First-principles data

* BaCaSrFeO$_6$ [I-4]: vdW-DF electronic density of states near the Fermi level (within about 0.4 eV) 0.505 states/eV per atom, spin polarisation near the Fermi level -49.49 %, largest single-site spin moment (m$_{max}$) 2.312 Bohr magnetons
* ordered InP$_{0.5}$As$_{0.5}$ [R3m], S$_\text{P}$ (site 1 of 4), 1 out of 12: r2SCAN+D3(BJ)-ATM+SOC (remark: doubtful: it includes the strain energy of another functional's geometry) substitution energy 0.13 eV
* In2SeS [Imm2], neutral H interstitial, 32-atom cell, from the pure elements: DFT-LDA (remark: doubtful: it includes the strain energy of another functional's geometry) E$_{form}$ 1.02 eV
* TaMnFeSn [F-43m]: MS1 directionally averaged hole effective mass (harmonic mean) 0.574 mₑ
* AuCu$_2$In [I-4m2], Pt$_\text{Au}$, 1 out of 9: r2SCAN+SOC electronic density of states near the Fermi level (within about 0.4 eV) 0.297 states/eV per atom
* ZrTiCoPd, (110) film, about 8 Å thick (on the ordered crystal's own axes), with Ni for the outermost Co: r²SCAN electronic density of states near the Fermi level (within about 0.2 eV) 0.871 states/eV per atom
* ordered AgAl$_{0.25}$In$_{0.25}$Ga$_{0.5}$S$_2$ [C2/m]: DFT-LDA (remark: doubtful: it includes the strain energy of another functional's geometry) ΔE$_{mix}$ vs. P-3m1 Ag$_2$InGaS$_4$ and P-3m1 Ag$_2$AlGaS$_4$ -0.485 meV/atom
* Zr$_2$RuGe$_2$(100) slab [P4/mbm], 6.4 Å thin film: r²SCAN γ$_{surf}$ 2.01 J m⁻²
* Pb$_3$Sn$_2$SSe$_4$(100) slab [I4/mmm], 4.2 Å thin film: DFT-LDA conduction band minimum below the vacuum level 3.70 eV
* Hf$_3$IrAu$_2$Al$_3$ [P-62m]: SG4 electronic density of states near the Fermi level (within about 0.2 eV) 0.507 states/eV per atom
* Hf$_4$SnSe$_9$Te [Cm], V$_\text{Se}^{×}$ (site 9 of 9), periodic cell with 30 atoms: r2SCAN+D3(BJ) computed E$_{LUMO}$ − E$_{HOMO}$ 0.050 eV
* NbWCo$_4$ [P-3m1], O$_\text{i}^{×}$, 36-atom cell, μ$_i$ = μ$_i$(pure element): HSE (remark: doubtful: it includes the strain energy of another functional's geometry) E$_{form}$ -1.85 eV
* PdAu$_3$In(010) slab [Cmcm], 10.7 Å thin film: r²SCAN E$_{vac}$ − E$_F$ 4.87 eV
* ordered Cd$_{0.5}$Hg$_{0.25}$Zn$_{0.25}$Se [P-4m2], V$_\text{Cd}^{×}$, 32-atom cell, μ$_i$ = μ$_i$(pure element): PET-OMAD-S+D3(BJ) (machine-learned potential) E$_{form}$ 2.80 eV
* CsCl$_2$(010) slab [C2/m], 4.7 Å thin film: HSE03 computed band gap 3.35 eV
* CoCrAs$_2$ [Pmn2$_1$]: r²SCAN electronic density of states near the Fermi level (within about 0.2 eV) 0.463 states/eV per atom, spin polarisation near the Fermi level 47.26 %, largest single-site spin moment (m$_{max}$) 2.684 Bohr magnetons
* Ba$_2$Rh [P-3m1]: HSE (remark: doubtful) electronic density of states near the Fermi level (within about 0.2 eV) 0.533 states/eV per atom
* Pd$_3$Ge [I4/mcm], V$_\text{Pd}^{×}$ (12-fold site), 32-site supercell, μ_Ge at the Ge-rich limit: PET-OMat-S (machine-learned potential) E$_{form}$ 0.75 eV
* alpha-Zn3P2 [P42/nmc], Se substituting for Zn (site 3 of 3), 1 in 24: HSE computed max. energy gap near E$_F$ 1.199 eV, computed E$_{LUMO}$ − E$_{HOMO}$ 1.199 eV; vs measured: undoped Zn3P2 (P42/nmc): band gap 1.5 eV (300 K, direct)
* Mg3ScZn8 [P3m1]: BEEF-vdW electronic density of states near the Fermi level (within about 0.4 eV) 0.366 states/eV per atom
* GeSiC3 [Imm2]: GGA-PBEsol cell volume per atom 9.9 Å^3/atom
* Fe$_2$CoPd$_3$(101) slab [P4/mmm], 10.3 Å thin film: r²SCAN average nearest-neighbor distance 2.569 angstrom, separation of the film's two opposite outermost atomic planes 9.524 angstrom, minimum nearest-neighbour distance 2.425 angstrom
* NiAsS [Pca2$_1$]: r²SCAN lattice constant a 5.677 angstrom, b-axis lattice constant 5.677 angstrom, cell length c 5.667 angstrom, ρ 6.025 g/cm3, average nearest-neighbor distance 2.311 angstrom, minimum nearest-neighbour distance 2.304 angstrom; vs measured: NiAsS (gersdorffite): density 5.964 g/cm³ (299 K, X-ray cell volume)
* ZrRh$_5$Al$_4$(110) slab [P4/mmm], 8.4 Å thin film: r²SCAN γ$_{surf}$ 2.10 J m⁻²
* WMo$_2$SnS$_8$ [Pm], sheet, 1-layer: PBEsol+DMFT max. long-lived d moment (PM state) 0.148 Bohr magnetons, largest equal-time local magnetic moment of any d shell 1.762 Bohr magnetons
* In$_4$Ga$_3$Te$_6$Se [P-1]: HSE12s electronic density of states near the Fermi level (within about 0.4 eV) 0.397 states/eV per atom
* HfCoPt2 [I4/mmm], (100) surface, 5.8 Å film: PBEsol+DMFT max. long-lived d moment (PM state) 1.774 Bohr magnetons, largest equal-time local magnetic moment of any d shell 1.926 Bohr magnetons
* Mg3ScNi4 [P4/mmm], (110) surface, 10.9 Å film: r²SCAN E$_{vac}$ − E$_F$ 4.06 eV
* Cu11Ga3 [Pm], neutral Cu vacancy (site 3 of 6), 28-atom cell, Ga-rich: HSE (remark: doubtful: it includes the strain energy of another functional's geometry) E$_{form}$ 0.74 eV
* MgIn$_2$(010) slab [Cm], 6.7 Å thin film: HSE (remark: doubtful: it includes the strain energy of another functional's geometry) γ$_{surf}$ 0.49 J m⁻²
* PtNi$_2$Cu$_3$Al$_6$ [I4mm], In$_\text{Al}$ (next to 6 Al, 2 Cu, 4 Ni and 2 Pt), 8.33% In-doped: HSE electronic density of states near the Fermi level (within about 0.4 eV) 0.186 states/eV per atom
* Mg2NiAg [Fm-3m]: EAM (force field) (remark: without LO-TO splitting) maximum zone-center phonon frequency (no LO-TO splitting) 263 1/cm